tetragonal K2Se4TlV (I-42m), -2% uniaxial strain along [001]
functional: hybrid DFT (HSE06)
calculated VBM–CBM gap: 2.2 eV

diamond (carbon), +2.4% uniaxial strain along [111], other dimensions held
functional: hybrid DFT (HSE06)
calculated VBM–CBM gap: 5.3 eV
measured: unstrained C (diamond, Fd-3m): band gap 5.4 eV (0 K)